Computed values

| formula | space group | theory | photon energy hν at the 1 per micron onset of direct absorption [eV] | theoretical absorption onset relative to the band gap [eV] | photon energy hν at the 10 per micron onset of direct absorption [eV] | direct contribution to the absorption coefficient at 589 nm [per μm] | ideal solar cell efficiency for a 0.5 μm thick absorber with direct absorption only [%] |
|---|---|---|---|---|---|---|---|
| NpHF6 | #12 | r²SCAN+rVV10 shifted to the HSE06 gap | 4.34 | 0.63 | 6.79 | 0.00 | 0.0 |
| ZrK2Br4Cl2 | #12 | r²SCAN+rVV10 shifted to the HSE06 gap | 4.06 | 0.19 | 4.17 | 0.00 | 0.0 |
| Pb2Cs2BrCl5 | #38 | r²SCAN+rVV10 shifted to the HSE06 gap | 2.98 | 0.09 | 3.74 | 0.00 | 4.9 |
| C9H10N4O2S | #2 | r²SCAN+rVV10 shifted to the HSE06 gap | 3.92 | 0.06 | 4.03 | 0.00 | 0.1 |